DFT results

r2SCAN+D3(BJ) gives a PtSrO₃(112̄0) slab (R3̄) (film thickness 8.3 Å) an IP of 4.70 eV.